ωB97X-D3(BJ) run on gaseous WCl5(NiPr2), name: pentachloro(diisopropylamido)tungsten finished: zero-point energy = 5.594 eV